DFT results

4H-silicon carbide, defect pair of a Si monovacancy and Ti at the Si position, on a hexagonal Si lattice site and a quasi-cubic Si lattice site, respectively, total spin moment 3 μB in the -1 charge state and 2 μB in the -2 charge state | r2SCAN meta-GGA (remark: the same atoms are lower as another defect; the spin is unsure; such values missed their lab check) | Franck–Condon relaxation energy in charge state -1 after a vertical transition from charge state -2 0.29 eV | S (q = -1, from the q = -2 geometry) 4.4 | effective harmonic phonon energy of the q = -1 potential energy curve in the -1/-2 configuration coordinate diagram 53 meV | Franck–Condon relaxation energy in charge state -2 after a vertical transition from charge state -1 0.26 eV | S (q = -2, from the q = -1 geometry) 4.0 | effective harmonic phonon energy of the q = -2 potential energy curve in the -1/-2 configuration coordinate diagram 51 meV
ferroelectric Pca2_1 Hf0.5Zr0.5O2(001) film sandwiched between Zr(0001) electrodes under short-circuit conditions, 8 cation planes thick, ordered alloy, hcp Zr strained to fit the film, abrupt single-domain model, polarization counted from cubic fluorite, polarized from bottom to top, with one O moved from the film's outermost layer into the electrode at the bottom interface, one per 79 Å², neutral cell, planes counted from the interface that the polarization points away from | r2SCAN+rVV10 (remark: not checked against measurements; the electrode is strained by up to 6.6%; an electrode reconstructed) | g(EF) for cation layer 1 0.18 per eV per cation | g(EF) for cation layer 2 0.0094 per eV per cation | g(EF) for cation layer 3 0.00066 per eV per cation | g(EF) for cation layer 4 0.00011 per eV per cation | g(EF) for cation layer 5 0.00015 per eV per cation | g(EF) for cation layer 6 0.0017 per eV per cation